* the intermediate in the aqueous cleavage of the Si-Si bond of SiH2(OH)-SiH3 (a cluster model of silicon) by HF with H3O⁺, 3 further explicit waters, etchant at 1 mol/L, its parts already together, associative path; at this point: adduct: ωB97M-V/SMD//B3LYP-D4 WBI of the Si–Si bond to the leaving group 0.98, charge of the central Si in Knizia's intrinsic atomic orbital scheme 0.88 e, IAO charge on the leaving Si 0.35 e, new-bond Si–F Wiberg index 0.49
* Rh1 Si1 (Pnma), vacancy-assisted Mg migration, at a Si lattice site with a paired Si vacancy, cell axes ordered b < a < c: optB86b-vdW on r²SCAN geometries (remark: not checked against measurements) E_b(solute–vacancy), with E_b > 0 for attraction 0.23 eV
* monoclinic HfO2 with a fluorinated (001) face carrying bridging fluorine at an areal density of 7.6 nm⁻², surface Hf atom (bonded to 5 O and 2 F, and to N of the adsorbate; 1.3 Å below the adsorbate-free surface's top heavy atom) beside intact adsorbed N2H4, 0.95 nm⁻² coverage: r²SCAN+rVV10 (remark: one of several forms of this termination; the surface is metastable, as it has a lower form) shortest Hf–O bond 1.99 Å, Hf-O bond length (max) 2.37 Å, r(Hf-F) 2.16 Å, Hf–N bond length to the adsorbate 2.46 Å
* wurtzite BeO, B substitutional on Be, net spin moment: 1 μB for charge 0, 0 μB for charge -1: hybrid DFT (HSE06) (remark: one charge is never the lowest (negative U); such values missed their lab check) full width at half maximum of the emission band at 0 K for hole capture at charge -1 1.12 eV
* H-terminated Ge(001)-(2×1), reaction SnH4(g) + H* → SnH3* + H2(g) (exchange with a surface group; the two bonds swap partners) at a surface Ge atom, periodic surface cell, 2.56 nm²: HSE06-D3(BJ)//r²SCAN+rVV10 with a ωB97M-V cluster correction (remark: not checked against measurements) adsorption energy before reaction (negative if bound) -0.36 eV, reaction energy after desorption of the gaseous product, relative to the separated reactants -0.68 eV, reaction energy from separated reactants to adsorbed products, before desorption -0.70 eV, desorption energy E_des (gaseous product) 0.02 eV
* non-crystalline Ga2O3, 108 O atoms, no defects, quench #8: DFT (r2SCAN) (remark: such values missed their lab check; a learned potential made the glass) mean absolute ¹⁷O NQCC (C_Q) over all O nuclei 5.15 MHz, mean absolute ¹⁷O quadrupolar coupling constant C_Q over the 102 sites coordinated by 3 metal atoms 5.25 MHz, mean absolute ¹⁷O quadrupolar coupling constant C_Q over the 5 sites coordinated by 4 metal atoms 2.98 MHz
* reaction AlH3(N(CH3)3)* → AlH3* + N(CH3)3* on Al/Sc-terminated Al3Sc(111) precovered with 2.5 acac per nm², 2.03 nm² cell, acac: acetylacetonate: harmonic transition-state theory on r²SCAN+rVV10//rev-vdW-DF2 (remark: the same calculation in rev-vdW-DF2 missed its lab check on clean surfaces' barriers; it may split as it lands; the barrier may be too high, as the path starts above the reactants' lowest state; may be too fast, as any rise to the separated fragments isn't counted) log10 k_fwd (s⁻¹) at 200 °C -1.7, log10 k_fwd (s⁻¹) at 300 °C 0.8, log10 k_fwd (s⁻¹) at 400 °C 2.6
* bare Cu2O(111), C atom (in CH3; bonded to 3 H, and to O of the surface) of reacted GaMe3 (split into C2H6Ga (on O) and CH3O (with O from the slab, with no bond to the surface)), coverage 0.81 per nm²: r²SCAN ΔSCF on r²SCAN+rVV10 geometries (remark: not checked against measurements; another termination may be more stable; the surface is metastable, as it has a lower form; includes a rearrangement of the slab; other products may be lower; less sure, as electrons probably drifted into a level that the hole pulls down) C 1s core-level shift (CLS) referenced to C with 3 H and one Ga as bonded neighbors in the free TMGa molecule 1.53 eV, final-state part of the C 1s binding-energy shift vs. C bonded to 3 H and Ga in gas-phase TMGa -1.04 eV
* (0001)-oriented β-Si3N4 with 6.0 NH2 and 6.0 NH surface species per nm², band of the antisymmetric C-H stretch of CH2 bonded to two C (one mode per cell) at the reacting site after the step Ru(chd)(CO)3 → Ru(chd)(CO)2* + CO (chd = 1,3-cyclohexadiene), supercell cross-section 1.5 nm²: r²SCAN+rVV10 (remark: such values missed their lab check in r2SCAN+rVV10; the product may have lower forms) harmonic frequency ω 3004 cm-1, Morse-estimated fundamental ν_01 2867 cm-1, harmonic vibrational frequency upon H-to-D isotopic substitution 2222 cm-1
* thermal ALD of Mo on Mo(111) from MoCl4, then SiH4, doses: 10 Pa for 2 s then 100 Pa for 10 s, with 5 s purges: a mean-field microkinetic model on RPBE//rev-vdW-DF2 (worse than guessing on published processes) (remark: this model missed its lab check; some by-products' volatility is assumed; no growth of Mo, with solid MoSi2 favoured; that may be false, as this functional puts deposition too far uphill) net Mo gain per ALD cycle at a substrate temperature of 100 °C 0.00 atoms/nm²
* clean C54 TiSi2(001) surface, Br atom (bonded to 2 Ti of the surface) of adsorbed atomic Br, 0.64 nm⁻² coverage: RPBE ΔSCF on r²SCAN+rVV10 geometries (remark: not checked against measurements; the thin slab distorts; the surface is metastable, as it has a lower form; includes a rearrangement of the slab; a bond of the surface opens) Br 3d5/2 binding energy shift relative to Br bonded to H in gas-phase HBr (work function of the adsorbate-free surface added) -4.54 eV
* the reaction IrCl(CO)3* → Ir(CO)3* + Cl* on Si-terminated IrSi(011) (axes b < a < c) precovered with 7.6 Cl per nm², 1.57 nm² cell: harmonic transition-state theory on optB88-vdW//rev-vdW-DF2 (remark: the same calculation in rev-vdW-DF2 missed its lab check on clean surfaces' barriers; the barrier may be far too high, as the path may not begin at the reactant's lowest pose; the layer rearranges into a higher form than its reference, and a lower one may exist; may be too fast, as any rise to the separated fragments isn't counted) log₁₀ of the reaction probability per gas-surface collision at 300 °C, without blocking by the layer -9.2
* elementary step Ir(cod)(ads) → Ir(cyclo[CH2CH2CHCHCH2CHCHCH])(ads) + H(ads) on Ir(100), cod: 1,5-cyclooctadiene: rev-vdW-DF2 (remark: this method missed its lab check) E_a from the adsorbed reactant 0.97 eV
* bare AlN(10-10), F atom (bonded to C; F-C 1.30 Å; one of 2 alike) of intact adsorbed hexafluorobutadiene, coverage 1.08 per nm²: r²SCAN on r²SCAN+rVV10 geometries (remark: at best metastable, as a reacted form is lower) ground-state Bader charge of F -0.65 e, Bader charge of F with the core hole (hole charge included) 0.08 e, adsorbate Bader electron gain in the core-hole state (overstates charge transfer) 0.21
* hydroxylated α-phase Al2O3(0001) at 15.3 bridging OH per nm², reaction O-H* + BEt3 → O-BEt2* + C2H6 (first ligand exchange), slab area 1.37 nm² per cell: r²SCAN+rVV10 vacuum-referenced highest occupied level of the unreacted slab -5.57 eV, slab LUMO energy relative to vacuum before the reaction step -0.60 eV
* Ru/o-HfO2/Ru stack in short circuit ((111)-oriented Pca2_1 film, (0001)-oriented metal), 6 cation planes thick, hcp Ru strained to fit the film, abrupt single-domain model, polarization counted from cubic fluorite, with 1/2 O added for each outermost cation at its top interface, polarized toward the top interface: r²SCAN+rVV10 (remark: not checked against measurements) change in electron barrier height at the top interface relative to the stoichiometric interface 0.46 eV